Simulation summary

At the r2SCAN level, monoclinic Ti4TaW3C4 in Cm, monoclinic (biaxially strained by +1% in the (001) plane) shows a DOS within ~0.4 eV of E_F of 0.608 states/eV per atom, a total energy per atom referenced to zero strain of 2.510 meV per atom and an average in-plane stress (tensile positive) of 3.180 GPa.
According to PBEsol, orthorhombic Sr3LaTaAl3O12 in Amm2, orthorhombic (uniaxial strain ε = -1.6% along [100]) has a DOS within ~0.4 eV of E_F of 0.252 states/eV per atom, a total energy per atom referenced to zero strain of 2.551 meV per atom and a uniaxial stress σ (positive in tension) of -4.473 GPa.
At the PBEsol level, tetragonal CrTi5ZrN7 in I4mm, tetragonal shows a DOS within ~0.4 eV of E_F of 0.416 states/eV per atom, a spin polarization around the Fermi energy of 1.57 % and a maximum local spin moment of 1.888 μ_B.
At the PBE level, cubic PtBiTe in P2_13, cubic (biaxially strained by +0.5% in the (001) plane) shows a DOS within ~0.4 eV of E_F of 0.464 states/eV per atom, a total energy per atom referenced to zero strain of 0.569 meV per atom and an average in-plane stress (tensile positive) of 0.721 GPa.
According to PBEsol, orthorhombic FePt2Mn in Pmmm, orthorhombic (uniaxial strain ε = -3% along [010]) has a DOS within ~0.4 eV of E_F of 0.677 states/eV per atom, a maximum local spin moment of 3.403 μ_B and a uniaxial stress σ (positive in tension) of -5.578 GPa.
At the r2SCAN level, orthorhombic RuCoIrPtSi8 in Pmm2, orthorhombic (biaxially strained by -2.4% in the (001) plane) shows a DOS within ~0.4 eV of E_F of 0.333 states/eV per atom, a total energy per atom referenced to zero strain of 7.056 meV per atom and an average in-plane stress (tensile positive) of -2.583 GPa.
According to LDA, SiGe5Sb8 in Pm has a DOS within ~0.4 eV of E_F of 0.318 states/eV per atom.
At the PBE level, Zr5HfCN5 in P3m1 shows a DOS within ~0.4 eV of E_F of 0.288 states/eV per atom.
At the r2SCAN level, tetragonal Ca2Ni6P5 in I4/mmm, tetragonal (uniaxial strain ε = +3% along [001]) shows a DOS within ~0.4 eV of E_F of 0.552 states/eV per atom.
At the BLYP level, rhombohedral Al4HfZrC5 in R3m, rhombohedral (3 GPa) shows a DOS within ~0.4 eV of E_F of 0.150 states/eV per atom.
At the PBE level, trigonal Hf3Nb3Al2C4 in P3m1, trigonal (6 GPa) shows a DOS within ~0.4 eV of E_F of 0.307 states/eV per atom.
According to optB86b-vdW, trigonal HfZrNbN3 in P-3m1, trigonal (P-3m1-ordered, unlike-pair fraction 0%) has a DOS within ~0.4 eV of E_F of 0.399 states/eV per atom.